DFT results

harmonic transition-state theory on rev-vdW-DF2 gives surface decomposition of CH2NH2* to CHNH2* + H* on the Al termination of Al3Ta(110) (remark: this method missed its lab check on barriers) a lg(k_fwd/s⁻¹) at 200 °C of -1.6, a lg(k_fwd/s⁻¹) at 300 °C of 0.9, a lg(k_fwd/s⁻¹) at 400 °C of 2.7 and a lg(k_rev/s⁻¹) at 300 °C, site-normalised, unit coverages of 9.1.
harmonic transition-state theory on optB88-vdW//rev-vdW-DF2 gives Ta(NH3)Br* → TaBr* + NH3* on the N-terminated ε-TaN(10-11) surface (remark: the same calculation in rev-vdW-DF2 missed its lab check on barriers; the barrier may be too low, as DFT didn't follow the whole path; the saddle is mainly another motion than the bond's breaking) a lg(k_fwd/s⁻¹) at 200 °C of 8.8, a lg(k_fwd/s⁻¹) at 300 °C of 9.4, a lg(k_fwd/s⁻¹) at 400 °C of 9.8 and a lg(k_rev/s⁻¹) at 300 °C, site-normalised, unit coverages of 6.2.
harmonic transition-state theory on rev-vdW-DF2 predicts that the reaction CH3CH2CH2* → CH3CH2CH* + H* on Mo(110) (remark: this method missed its lab check on barriers) has a lg(k_fwd/s⁻¹) at 200 °C of 8.3, a lg(k_fwd/s⁻¹) at 300 °C of 9.1, a lg(k_fwd/s⁻¹) at 400 °C of 9.7 and a lg(k_rev/s⁻¹) at 300 °C, site-normalised, unit coverages of 4.8.
harmonic transition-state theory on r2SCAN+rVV10//rev-vdW-DF2 predicts that the CHCHCC(C)O + O → CCHCC(C)O + OH reaction with all species adsorbed on Ir(211) (remark: the same calculation in rev-vdW-DF2 missed its lab check on barriers) has a log₁₀(k1/s⁻¹), forward step, per site with θ = 1 for each adsorbed reactant, T = 200 °C of -7.2, a log₁₀(k1/s⁻¹), forward step, per site with θ = 1 for each adsorbed reactant, T = 300 °C of -3.7, a log₁₀(k1/s⁻¹), forward step, per site with θ = 1 for each adsorbed reactant, T = 400 °C of -1.3 and a lg(k_rev/s⁻¹) at 300 °C, site-normalised, unit coverages of -2.3.
harmonic transition-state theory on RPBE//rev-vdW-DF2 gives surface decomposition of CH3NH2* to CH3NH* + H* on the Si termination of TaSi2(10-12) a lg(k_fwd/s⁻¹) at 200 °C of 4.0, a lg(k_fwd/s⁻¹) at 300 °C of 5.6, a lg(k_fwd/s⁻¹) at 400 °C of 6.7, a lg(k_rev/s⁻¹) at 300 °C, site-normalised, unit coverages of 0.3 and a log10 of the probability of reaction per surface impingement from the gas at 300 °C of -8.3.
harmonic transition-state theory on rev-vdW-DF2 predicts that the reaction Al(CH3)F2* → Al(CH3)F* + F* on Al-terminated γ-TiAl(110) (remark: this method missed its lab check on barriers) has a lg(k_fwd/s⁻¹) at 200 °C of 6.8, a lg(k_fwd/s⁻¹) at 300 °C of 7.9, a lg(k_fwd/s⁻¹) at 400 °C of 8.7, a lg(k_rev/s⁻¹) at 300 °C, site-normalised, unit coverages of 11.1 and a log10 of the probability of reaction per surface impingement from the gas at 300 °C of 0.0.
harmonic transition-state theory on RPBE//rev-vdW-DF2 gives CH2OH* dissociation to HCHO* + H* at the (10-11) surface of ruthenium a lg(k_fwd/s⁻¹) at 200 °C of 8.1, a lg(k_fwd/s⁻¹) at 300 °C of 9.0, a lg(k_fwd/s⁻¹) at 400 °C of 9.6 and a lg(k_rev/s⁻¹) at 300 °C, site-normalised, unit coverages of 2.0.
harmonic transition-state theory on r2SCAN+rVV10//rev-vdW-DF2 gives the reaction Al(CH3)3* → Al(CH3)2* + CH3* on Al-terminated θ-CuAl2(001) precovered with 15.7 Al per nm² (in-plane cell area 1.46 nm²) (remark: the same calculation in rev-vdW-DF2 missed its lab check on clean surfaces' barriers; the surface itself rearranges; an adsorbed state may be short-lived) a lg(k_fwd/s⁻¹) at 200 °C of 12.8, a lg(k_fwd/s⁻¹) at 300 °C of 12.9 and a lg(k_fwd/s⁻¹) at 400 °C of 12.9.
harmonic transition-state theory on RPBE//rev-vdW-DF2 predicts that the dissociation step *CH3N(C)CHC → *CH3NC + *CHC on the (110) facet of CoAl terminated by both Al and Co (remark: the program warned about an electronic state; a much lower path may exist) has a lg(k_fwd/s⁻¹) at 200 °C of -2.0, a lg(k_fwd/s⁻¹) at 300 °C of 0.7 and a lg(k_fwd/s⁻¹) at 400 °C of 2.6.
harmonic transition-state theory on optB88-vdW//rev-vdW-DF2 gives SiH2CH3 dissociation into CH3 and SiH2 on the Si-terminated (011) surface of PtSi (lattice axes b < a < c) (remark: the same calculation in rev-vdW-DF2 missed its lab check on barriers) a lg(k_fwd/s⁻¹) at 200 °C of -1.2, a lg(k_fwd/s⁻¹) at 300 °C of 1.1, a lg(k_fwd/s⁻¹) at 400 °C of 2.7 and a lg(k_rev/s⁻¹) at 300 °C, site-normalised, unit coverages of -0.6.
harmonic transition-state theory on optB88-vdW//rev-vdW-DF2 gives the reaction Al(Me-amd)(CH3)2* → Al(CH3)2* + Me-amd* on Al-terminated RuAl(100) (Me-amd: N,N'-dimethylacetamidinate) (remark: the same calculation in rev-vdW-DF2 missed its lab check on barriers) a lg(k_fwd/s⁻¹) at 200 °C of 6.1, a lg(k_fwd/s⁻¹) at 300 °C of 7.7, a lg(k_fwd/s⁻¹) at 400 °C of 8.8, a lg(k_rev/s⁻¹) at 300 °C, site-normalised, unit coverages of 7.2 and a log10 of the probability of reaction per surface impingement from the gas at 300 °C of 0.0.
harmonic transition-state theory on rev-vdW-DF2 gives the reaction Rh(acac)(CO)2* → Rh(acac)(CO)* + CO* on Rh(111) precovered with 10.2 O per nm² (1.57 nm² cell, acac: acetylacetonate) (remark: this method missed its lab check on clean surfaces' barriers; DFT didn't follow the whole path; may be too fast, as any rise to the separated fragments isn't counted) a lg(k_fwd/s⁻¹) at 200 °C of 9.1, a lg(k_fwd/s⁻¹) at 300 °C of 9.7 and a lg(k_fwd/s⁻¹) at 400 °C of 10.1.
harmonic transition-state theory on optB88-vdW//rev-vdW-DF2 gives SiHCH3* → CH3* + SiH* on Si-terminated C54-TiSi2(111) (remark: the same calculation in rev-vdW-DF2 missed its lab check on barriers) a lg(k_fwd/s⁻¹) at 200 °C of -3.1, a lg(k_fwd/s⁻¹) at 300 °C of -0.5, a lg(k_fwd/s⁻¹) at 400 °C of 1.3 and a lg(k_rev/s⁻¹) at 300 °C, site-normalised, unit coverages of 3.8.
harmonic transition-state theory on RPBE//rev-vdW-DF2 gives Al(N(CH3)2)2(C5H7O2)* → Al(N(CH3)2)2* + C5H7O2* on RhAl(110) (Al/Rh termination, C5H7O2 = acetylacetonate) (acac: acetylacetonate) (remark: the saddle has no imaginary mode on a rigid slab; the barrier may be too low, as DFT didn't follow the whole path; a much lower path may exist; the reactant is unbound in this method, so this means little) a lg(k_fwd/s⁻¹) at 200 °C of 1.2, a lg(k_fwd/s⁻¹) at 300 °C of 3.6 and a lg(k_fwd/s⁻¹) at 400 °C of 5.3.
harmonic transition-state theory on r2SCAN+rVV10//rev-vdW-DF2 gives SiClI3* dissociation to SiI3* + Cl* on the NiSi(111) surface exposing both Ni and Si (remark: the same calculation in rev-vdW-DF2 missed its lab check on barriers; the path may rise further; a lower path, on which other bonds change too, may exist; only an estimate, as no saddle converged) a lg(k_fwd/s⁻¹) at 200 °C of 8.0, a lg(k_fwd/s⁻¹) at 300 °C of 8.8, a lg(k_fwd/s⁻¹) at 400 °C of 9.4, a lg(k_rev/s⁻¹) at 300 °C, site-normalised, unit coverages of -8.2 and a log10 of the probability of reaction per surface impingement from the gas at 300 °C of -1.9.
harmonic transition-state theory on rev-vdW-DF2 gives the reaction Cu(P(CH3)3)(acac)* + O* → Cu(CH3C(O)CHC(CH2)O)(P(CH3)3)* + OH* on Cu(111) (acac: acetylacetonate) (remark: this method missed its lab check on barriers) a log₁₀(k1/s⁻¹), forward step, per site with θ = 1 for each adsorbed reactant, T = 200 °C of 8.8, a log₁₀(k1/s⁻¹), forward step, per site with θ = 1 for each adsorbed reactant, T = 300 °C of 9.3, a log₁₀(k1/s⁻¹), forward step, per site with θ = 1 for each adsorbed reactant, T = 400 °C of 9.7 and a lg(k_rev/s⁻¹) at 300 °C, site-normalised, unit coverages of 7.6.
harmonic transition-state theory on optB88-vdW//rev-vdW-DF2 predicts that the reaction Ni(dmap)* → Ni(CH3N(CH3)CH2C(CH3)O)* + H* on Al/Ni-terminated NiAl(110) (dmap: 1-dimethylamino-2-propoxide) (remark: the same calculation in rev-vdW-DF2 missed its lab check on barriers; the barrier may be too low, as DFT didn't follow the whole path) has a lg(k_fwd/s⁻¹) at 200 °C of 2.5, a lg(k_fwd/s⁻¹) at 300 °C of 4.4, a lg(k_fwd/s⁻¹) at 400 °C of 5.7 and a lg(k_rev/s⁻¹) at 300 °C, site-normalised, unit coverages of 9.5.
harmonic transition-state theory on RPBE//rev-vdW-DF2 gives the reaction SiI3OH* → SiI3* + OH* on Si-terminated Mo3Si(110) (remark: DFT didn't follow the whole path) a lg(k_fwd/s⁻¹) at 200 °C of -1.2, a lg(k_fwd/s⁻¹) at 300 °C of 1.3, a lg(k_fwd/s⁻¹) at 400 °C of 3.0, a lg(k_rev/s⁻¹) at 300 °C, site-normalised, unit coverages of -1.6 and a log10 of the probability of reaction per surface impingement from the gas at 300 °C of -10.8.
harmonic transition-state theory on r2SCAN+rVV10//rev-vdW-DF2 gives the reaction Sc(N(CH3)2)* → Sc(CH3NCH2)* + H* on Al/Sc-terminated Al3Sc(111) (remark: the same calculation in rev-vdW-DF2 missed its lab check on barriers) a lg(k_fwd/s⁻¹) at 200 °C of 3.5, a lg(k_fwd/s⁻¹) at 300 °C of 5.2, a lg(k_fwd/s⁻¹) at 400 °C of 6.4 and a lg(k_rev/s⁻¹) at 300 °C, site-normalised, unit coverages of 4.3.
harmonic transition-state theory on optB88-vdW//rev-vdW-DF2 predicts that PF2(a) → PF(a) + F(a) on the Si-terminated (112) face of the tetragonal polymorph of MoSi2 (remark: the same calculation in rev-vdW-DF2 missed its lab check on barriers) has a lg(k_fwd/s⁻¹) at 200 °C of 5.0, a lg(k_fwd/s⁻¹) at 300 °C of 6.3, a lg(k_fwd/s⁻¹) at 400 °C of 7.2 and a lg(k_rev/s⁻¹) at 300 °C, site-normalised, unit coverages of -5.6.
harmonic transition-state theory on optB88-vdW//rev-vdW-DF2 predicts that the reaction SiH3Br* → SiH3* + Br* on Si-terminated TiSi(210) (axes b < c < a) (remark: the same calculation in rev-vdW-DF2 missed its lab check on barriers; it probably has a faster way to split) has a lg(k_fwd/s⁻¹) at 200 °C of 12.5, a lg(k_fwd/s⁻¹) at 300 °C of 12.5, a lg(k_fwd/s⁻¹) at 400 °C of 12.5, a lg(k_rev/s⁻¹) at 300 °C, site-normalised, unit coverages of 10.2 and a log10 of the probability of reaction per surface impingement from the gas at 300 °C of 0.0.
harmonic transition-state theory on optB88-vdW//rev-vdW-DF2 gives the reaction SiF* + H* → HF* + Si* on Si-terminated CoSi2(111) (remark: the same calculation in rev-vdW-DF2 missed its lab check on barriers) a log₁₀(k1/s⁻¹), forward step, per site with θ = 1 for each adsorbed reactant, T = 200 °C of -7.8, a log₁₀(k1/s⁻¹), forward step, per site with θ = 1 for each adsorbed reactant, T = 300 °C of -4.1, a log₁₀(k1/s⁻¹), forward step, per site with θ = 1 for each adsorbed reactant, T = 400 °C of -1.4 and a lg(k_rev/s⁻¹) at 300 °C, site-normalised, unit coverages of 7.8.
harmonic transition-state theory on RPBE//rev-vdW-DF2 predicts that surface decomposition of SiCl3CH2CHCH2* to SiCl2CH2CHCH2* + Cl* on the Si termination of NiSi2(111) has a lg(k_fwd/s⁻¹) at 200 °C of -1.4, a lg(k_fwd/s⁻¹) at 300 °C of 1.0, a lg(k_fwd/s⁻¹) at 400 °C of 2.7, a lg(k_rev/s⁻¹) at 300 °C, site-normalised, unit coverages of -4.9 and a log10 of the probability of reaction per surface impingement from the gas at 300 °C of -18.9.
harmonic transition-state theory on rev-vdW-DF2 gives W(OH)Cl4* dissociation to WOCl4* + H* at the (110) surface of tungsten (remark: this method missed its lab check on barriers) a lg(k_fwd/s⁻¹) at 200 °C of 7.4, a lg(k_fwd/s⁻¹) at 300 °C of 8.4, a lg(k_fwd/s⁻¹) at 400 °C of 9.2 and a lg(k_rev/s⁻¹) at 300 °C, site-normalised, unit coverages of 0.9.
harmonic transition-state theory on rev-vdW-DF2 predicts that the reaction HMe-amd* → Me-amd* + H* on Ni-terminated δ-Ni2Si(100) (axes b < a < c) (HMe-amd: N,N'-dimethylacetamidine, Me-amd: N,N'-dimethylacetamidinate) (remark: this method missed its lab check on barriers) has a lg(k_fwd/s⁻¹) at 200 °C of 5.4, a lg(k_fwd/s⁻¹) at 300 °C of 6.8, a lg(k_fwd/s⁻¹) at 400 °C of 7.8, a lg(k_rev/s⁻¹) at 300 °C, site-normalised, unit coverages of 5.9 and a log10 of the probability of reaction per surface impingement from the gas at 300 °C of 0.0.
harmonic transition-state theory on optB88-vdW//rev-vdW-DF2 gives the reaction Ti(CH3)2Cp2* → Ti(CH3)2(Cp)* + (Cp)* on Al-terminated Al3Ti(110) (remark: the same calculation in rev-vdW-DF2 missed its lab check on barriers; it probably has a faster way to split; only an estimate, as no saddle converged) a lg(k_fwd/s⁻¹) at 200 °C of -4.6, a lg(k_fwd/s⁻¹) at 300 °C of -1.3, a lg(k_fwd/s⁻¹) at 400 °C of 1.1, a lg(k_rev/s⁻¹) at 300 °C, site-normalised, unit coverages of -4.9 and a log10 of the probability of reaction per surface impingement from the gas at 300 °C of -12.5.
harmonic transition-state theory on optB88-vdW//rev-vdW-DF2 predicts that the reaction Ti(N(CH3)2)2CpN* → Ti(N(CH3)2)2(Cp)* + N* on N/Ti-terminated TiN(100) (remark: the same calculation in rev-vdW-DF2 missed its lab check on barriers; a much lower path may exist; DFT didn't follow the whole path) has a lg(k_fwd/s⁻¹) at 200 °C of -13.6, a lg(k_fwd/s⁻¹) at 300 °C of -9.0, a lg(k_fwd/s⁻¹) at 400 °C of -5.8 and a lg(k_rev/s⁻¹) at 300 °C, site-normalised, unit coverages of 5.3.
harmonic transition-state theory on optB88-vdW//rev-vdW-DF2 gives SiCl2I* -> SiClI* + Cl* on RhSi(011) with the MnP structure, Si-terminated, in the b < a < c setting (remark: the same calculation in rev-vdW-DF2 missed its lab check on barriers; the saddle has no imaginary mode on a rigid slab) a lg(k_fwd/s⁻¹) at 200 °C of 11.9, a lg(k_fwd/s⁻¹) at 300 °C of 12.0, a lg(k_fwd/s⁻¹) at 400 °C of 12.1 and a lg(k_rev/s⁻¹) at 300 °C, site-normalised, unit coverages of 6.4.
harmonic transition-state theory on RPBE//rev-vdW-DF2 predicts that the surface step Mo(OH)* + H* → Mo* + H2O* over Si-terminated Mo5Si3(110) (remark: probably too high; only an estimate, as no saddle converged) has a log₁₀(k1/s⁻¹), forward step, per site with θ = 1 for each adsorbed reactant, T = 200 °C of -7.4, a log₁₀(k1/s⁻¹), forward step, per site with θ = 1 for each adsorbed reactant, T = 300 °C of -3.7, a log₁₀(k1/s⁻¹), forward step, per site with θ = 1 for each adsorbed reactant, T = 400 °C of -1.1 and a lg(k_rev/s⁻¹) at 300 °C, site-normalised, unit coverages of 13.1.
harmonic transition-state theory on optB88-vdW//rev-vdW-DF2 gives Mo(NH2)F6* decomposition to Mo(NH)F6* + H* over Mo/N-terminated β-Mo2N(001) (remark: the same calculation in rev-vdW-DF2 missed its lab check on barriers) a lg(k_fwd/s⁻¹) at 200 °C of 1.4, a lg(k_fwd/s⁻¹) at 300 °C of 3.5, a lg(k_fwd/s⁻¹) at 400 °C of 4.9 and a lg(k_rev/s⁻¹) at 300 °C, site-normalised, unit coverages of 4.7.